1. capacitor stack at 0 V (film: wurtzite AlN (0001), both electrodes: Ru (0001)), 8 cation planes thick, hcp Ru strained to fit the film, abrupt single-domain model, with 1 N added for each outermost cation at its top interface: LDA on r²SCAN+rVV10 geometries (remark: not checked against measurements) difference in average electron barrier height of the two interfaces (polarization up minus down) -0.07 eV, energy difference between polarization states (up minus down) -3.03 J m-2
2. ferroelectric o-phase (Pca21) Hf₀.₅Zr₀.₅O₂ (001) layer between two grounded W (110) contacts, 8 cation planes thick, ordered alloy, bcc W strained to fit the film, abrupt single-domain model, polarization counted from cubic fluorite, with Sc in place of all the outermost cations and 1/2 O removed for each outermost cation at its top interface: TASK on r²SCAN+rVV10 geometries (remark: not checked against measurements) difference in average electron barrier height of the two interfaces (polarization up minus down) -1.22 eV
3. short-circuited CoSi₂(001)/Hf₀.₅Zr₀.₅O₂(001)/CoSi₂(001) capacitor with a ferroelectric Pca2_1 film and Si-terminated electrodes, 8 cation planes thick, ordered alloy, fluorite-type CoSi2 strained to fit the film, abrupt single-domain model, polarization counted from cubic fluorite, with 1/2 O added and 1/2 H added for each outermost cation at its top interface: TASK on r²SCAN+rVV10 geometries (remark: not checked against measurements; the electrode is strained by up to 5.1%; an electrode reconstructed; electrons in the film probably pin an interface's barrier) difference in average electron barrier height of the two interfaces (polarization up minus down) -1.33 eV
4. Pt(111)/wz-AlN(0001)/Pt(111) heterostructure under short-circuit conditions, 8 cation planes thick, fcc Pt strained to fit the film, abrupt single-domain model, with 1/3 N removed and 1/3 O added for each outermost cation at its top interface: LDA on r²SCAN+rVV10 geometries (remark: not checked against measurements; an electrode reconstructed) difference in average electron barrier height of the two interfaces (polarization up minus down) -0.33 eV, energy difference between polarization states (up minus down) 0.16 J m-2